* tetragonal LaCuGe3 (I4mm, no. 107): isotropic Eliashberg theory in r2SCAN superconducting critical temperature Tc from the isotropic Eliashberg equations 1.8 K
* tetragonal TbB2C2 (P4/mbm, no. 127): DFT (r2SCAN) crystallographic density Dx 6.62 g/cm³, decomposition energy (negative if stable) -53 meV per atom, density of states at the Fermi level 0.18 per eV per atom
* NaPt2Be2 (I4/mmm): DFT (LDA) modulus of rigidity (G) 39 GPa, modulus of elasticity in tension 97 GPa
* triclinic Ni13O20 (P-1, no. 2): r2SCAN+U average volume per atom 9 A^3/atom
* tetragonal ScTiN2 (I41/amd, no. 141), spin-orbit: if heavy: phonons alone in r2SCAN, at 300 K phonon-limited electrical resistivity at 300 K (r2SCAN, including any spin-orbit correction) 23.21 μΩ-cm, r2SCAN electron mean free path at 300 K, including any spin-orbit correction 4.8 nm
* cubic MgHgSn (F-43m, no. 216): r2SCAN+rVV10 a-axis plasma frequency 4.63 eV, plasma frequency along the b axis 4.63 eV, c-axis plasma frequency 4.63 eV, largest plasma energy ħω_p along any direction 4.63 eV
* orthorhombic CdGaAsS (Pmm2, no. 25): hybrid DFT (HSE06) computed smallest valence-to-conduction band separation at the same k-point 1.18 eV, crystallographic density Dx 4.98 g/cm³
* triclinic Cu5TaO6 (P-1, no. 2): r2SCAN+U with the gap of HSE06, with independent particles imaginary part of the film's refractive index at 193 nm 1.53, refractive index n of the film at 193 nm 1.94
* trigonal LaMgZnNbN4 (P31, no. 144): DFT (r2SCAN) average volume per atom 14 A^3/atom
* alpha-beryllium oxide, temperature: 300: hybrid DFT (HSE06) lattice thermal conductivity along the c axis at 300 K (BTE, HSE06) 386.29 W m-1 K-1 [experimental value: thermal conductivity 210 W/(m K) (300 K)]
* rutile TiO2 (P42/mnm): r2SCAN, of the electrons alone, at long wavelengths birefringence 0.230, index of refraction 2.645 [experimental value: size of the birefringence 0.287 (rutile, visible), refractive index 2.72 (rutile)]
* K2WOF6 (Cm): the Bethe-Salpeter equation for an X-ray absorption spectrum (on r2SCAN's bands) BSE absorption cross-section at the first O K-edge peak 5.13 Mb
* orthorhombic Ba2Ta2O7 (Cmcm, no. 63): hybrid DFT (HSE06) computed smallest valence-to-conduction band separation at the same k-point 4.50 eV, computed band gap with SOC 4.44 eV, crystallographic density Dx 7.61 g/cm³, decomposition energy (negative if stable) 5 meV per atom
* YB3C3 (Pmma): DFT (r2SCAN) magnetic moment per atom 0.0 μ_B/atom
* TeO2 (P3221): DFT (r2SCAN) bulk modulus K 38 GPa [experimental value: TeO2 (tetragonal, P41212): bulk modulus 44.4 GPa]
* rhombohedral TlCu3In6SiTe13(02-21) surface (R3, no. 146): r2SCAN+rVV10 (remark: may be polar) γ_surf 0.5 J/m²